Simulation summary

| crystal | symmetry | system | functional | remark | result |
|---|---|---|---|---|---|
| am-Ga$_{2}$O$_{3}$ | - | O atom (bonded to 2 Ga; to 3 Ga without the defect; 1.86 Å from the defect) at interstitial H (charge -1; as a hydroxyl; nearest metals Ga at 2.5 Å, Ga at 2.5 Å, Ga at 2.8 Å, Ga at 2.9 Å and Ga at 3.1 Å) | LAK on r²SCAN geometries | such values missed their lab check; a learned potential made the glass; metals trap two of the electrons; the sign means little, as η is near 1 | nuclear quadrupole coupling constant C_Q of ¹⁷O 4.32 MHz |
| overall reaction ZrI$_{4}$ (g) + 3SiH$_{3}$CH$_{3}$ (g) → ZrSi$_{2}$ (s) + SiI$_{4}$ (g) + 3H$_{2}$ (g) + 3CH$_{4}$ (g) | - | - | rev-vdW-DF2 | this method missed its lab check, putting depositions too far uphill | E$_{elec}$(products) − E$_{elec}$(reactants) -0.76 eV; ΔG at 200 °C with each gas at 1 bar -1.93 eV; ΔG at 300 °C with each gas at 1 bar -2.18 eV; ΔG at 400 °C with each gas at 1 bar -2.43 eV |
| MgO | Fm$\bar{3}$m, no. 225 | B$_{\mathrm{Mg}}$–B$_{\mathrm{Mg}}$ center, charge -1, spin 1/2, about C2v symmetry, nucleus: Mg with 6 O at 2.03 to 2.18 Å, 2.67 Å from the atom with the most spin, mean of 4 alike | PBEsol on HSE06 geometries | the isotropic part lacks core polarization | A$_{iso}$(²⁵Mg) 0.60 MHz; ²⁵Mg axial hyperfine parameter b (A∥ = a + 2b) 0.12 MHz |
| hydroxylated α-Al$_{2}$O$_{3}$ substrate, (0001) face, bridging OH site density 15.3 nm⁻² | - | reaction Cr(CO)6 → Cr(CO)5* + CO (neutral ligand's displacement), slab model with a 1.37 nm² lateral cell | HSE06-D3(BJ)//r²SCAN+rVV10 | not checked against measurements | adsorption energy before reaction (negative if bound) -0.54 eV; reaction energy from separated reactants to separated products 0.44 eV; product-complex energy relative to the separated reactants (products adsorbed, not yet desorbed) 0.19 eV; energy of desorption of the gaseous product 0.25 eV |
| gas-phase reaction TiF(OMe)3 → Ti(OMe)3 + F | - | - | a collision-limit estimate on PBE0-D3(BJ) | not checked against measurements | upper limit of log10 k∞ (k∞ in s⁻¹) at 200 °C -42.9; upper limit of log10 k∞ (k∞ in s⁻¹) at 300 °C -32.3; upper limit of log10 k∞ (k∞ in s⁻¹) at 400 °C -24.8 |
| diamond-cubic Ge | Fd$\bar{3}$m, no. 227 | Ta$_{\mathrm{Ge}}$, at the measured lattice, charge -1, spin 1, about Td symmetry, nucleus: Ge with 3 Ge at 2.44 Å and 1 Ta at 2.52 Å, 2.52 Å from the atom with the most spin, mean of 4 alike | r²SCAN on HSE06 geometries | - | Voronoi spin population of the atom 0.047 electrons |
| amorphous In-Ga-Zn oxide (In:Ga:Zn = 4:1:1) | - | O atom (neighbours Zn at 1.91 Å (which has 4 O), In at 2.07 Å (5 O), In at 2.15 Å (4 O); 3.46 Å from the defect) at an O vacancy (charge 0; the missing O was bonded to 3 In and 1 Zn; nearest metals In at 1.9 Å, In at 2.2 Å, Zn at 2.5 Å, In at 2.6 Å and Ga at 3.2 Å) | LAK on r²SCAN geometries | such values missed their lab check; a learned potential made the glass | nuclear quadrupole coupling constant C_Q of ¹⁷O 4.45 MHz; quadrupole asymmetry parameter η 0.31 |
| amorphous In-Ga oxide (In:Ga = 1:5) | - | O atom (neighbours Ga at 1.83 Å (which has 4 O), Ga at 1.92 Å (5 O), In at 2.14 Å (5 O); 2.6 Å from the defect) at an O vacancy holding one H (charge +1; as H on metal; the missing O was bonded to 1 In and 2 Ga; nearest metals Ga at 2.0 Å, In at 2.1 Å, Ga at 3.0 Å, Ga at 3.1 Å and Ga at 3.6 Å) | DFT-r2SCAN | not checked against measurements; a learned potential made the glass; without the cell's charged background, about 0.2 eV higher per unit of positive charge; with the core hole its sign may differ | initial-state O 1s core-level shift (CLS) from the mean O binding energy in the defect-free film 0.54 eV; defect-induced initial-state shift in the O 1s binding energy of the same atom 0.55 eV |
| CH$_{3}$CHI adsorbed on Ru(0001) with a precoverage of 2.0 CH$_{2}$CHCHCH$_{2}$ nm⁻² | - | slab area 1.02 × 10⁻¹⁴ cm² per cell | RPBE//rev-vdW-DF2 | the same calculation in rev-vdW-DF2 missed its lab check on clean surfaces; an adsorbed state may be short-lived | energy of formation from CH$_{4}$(g), HI(g) and H$_{2}$(g) 3.35 eV; ΔΔE_ads vs. clean surface (positive = weaker binding) 0.02 eV |
| amorphous In-Ga-Zn-O (In:Ga:Zn = 1:3:2) | - | Ga atom (bonded to 4 O; 3.22 Å from the defect) at an O vacancy holding two H (charge 0; as two H on metals; the missing O was bonded to 1 Ga and 3 Zn; nearest metals Zn at 1.7 Å, Zn at 2.0 Å, Ga at 2.3 Å, Zn at 2.9 Å and Ga at 3.2 Å) | LAK on r²SCAN geometries | such values missed their lab check; a learned potential made the glass | gallium-71 quadrupolar coupling C_Q -19.3 MHz |
| amorphous In-Ga-Zn-O (In:Ga:Zn = 3:2:1) | - | O atom (bonded to 1 In and 2 Ga; 3.02 Å from the defect) at interstitial H (charge +1; as a hydroxyl; nearest metals Ga at 2.5 Å, In at 2.6 Å, In at 2.8 Å, In at 3.1 Å and In at 3.3 Å) | DFT-r2SCAN | not checked against measurements; a learned potential made the glass; without the cell's charged background, about 0.2 eV higher per unit of positive charge; with the core hole its sign may differ | initial-state O 1s core-level shift (CLS) from the mean O binding energy in the defect-free film -0.06 eV; defect-induced initial-state shift in the O 1s binding energy of the same atom 0.08 eV |
| NbAl$_{3}$ | I4/mmm, no. 139 | V_Al–N complex, energetically most favorable Al site | RPBE on rescaled r²SCAN geometries | not checked against measurements | log10 of the vacancy concentration per host atom required to trap 50% of the N at 100 °C -17.9; log10 of the vacancy concentration per host atom required to trap 50% of the N at 400 °C -10.3; log10 of the vacancy concentration per host atom required to trap 50% of the N at 800 °C -6.8 |